First-principles data

DFT (PBEsol) run on discandium carbide (#164) finished: density of states within about 0.2 eV of the Fermi energy = 0.912 states/eV per atom, Fermi velocity averaged over the Fermi surface = 2.117 10⁵ m/s
HISS run on NiSn6Bi (110) (#12), film thickness 10.3 Å finished: density of states within about 0.2 eV of the Fermi energy = 0.352 states/eV per atom